DFT results

According to MACE-MPA-0 (machine-learned potential), a (100)-oriented surface of monoclinic GaAlO3 (thickness t = 5.9 Å) has a specific surface energy of 0.58 J/m².

According to MACE-MPA-0 (machine-learned potential), a (110)-oriented surface of TiVGe2Si2 [F222] (thickness t = 6.3 Å) has a specific surface energy of 1.68 J/m².